Calculated properties

## TaSbV₂O₁₀ (Pm, monoclinic)
LDA results
CBM effective mass: 2.01 m_0

## intermetallic HgLi₅ (P6̄m2, hexagonal)
GGA-PBEsol results
density of electronic states g(E) within roughly 0.2 eV on either side of the Fermi level: 0.448 states/eV per atom